First-principles data

rev-vdW-DF2 gives an ordered monolayer of the carboxylic acid C7H5F9O2 (R-COOH → RCOO* + ½ H2, R = 1H,1H,2H,2H-perfluorohexyl) on clean tantalum (110) surface (2.61 molecules per nm², 1 per cell) (remark: a carboxylate has bent over, and binds through its carbon too) a number of gauche dihedrals in the tail chains of 0 per cell, an average number of bonds anchoring the adsorbate to the surface of 8 per molecule, a mean bond length between adsorbate O and surface Ta of 2.21 angstrom and a mean bond length between adsorbate C and surface Ta of 2.49 angstrom.
rev-vdW-DF2 gives an ordered monolayer of the carboxylic acid C7H5F9O2 (R-COOH → RCOO* + H*, R = 1H,1H,2H,2H-perfluorohexyl, H* on a surface anion) on clean GaN(10-10) surface (2.43 molecules per nm², 2 per cell) a number of gauche dihedrals in the tail chains of 0 per cell, an average number of bonds anchoring the adsorbate to the surface of 2 per molecule and a mean bond length between adsorbate O and surface Ga of 1.99 angstrom.
rev-vdW-DF2 gives an ordered monolayer of the thiol C12H26S (R-SH → RS* + ½ H2, R = dodecyl) on clean RuAl(110) surface (3.19 molecules per nm², 2 per cell) (remark: r2SCAN+rVV10's magnetism here may be an artefact) a number of gauche dihedrals in the tail chains of 0 per cell, an average number of bonds anchoring the adsorbate to the surface of 2.5 per molecule, a mean bond length between adsorbate S and surface Ru of 2.33 angstrom and a bond distance between the adsorbate S and the surface Al of 2.69 angstrom.
rev-vdW-DF2 predicts that an ordered monolayer of the phosphonic acid C18H39O3P (R-PO(OH)2 → RPO3H* + ½ H2, R = octadecyl) on clean NiAl(110) surface (3.46 molecules per nm², 2 per cell) has a number of gauche dihedrals in the tail chains of 0 per cell, an average number of bonds anchoring the adsorbate to the surface of 2 per molecule and a mean bond length between adsorbate O and surface Al of 1.90 angstrom.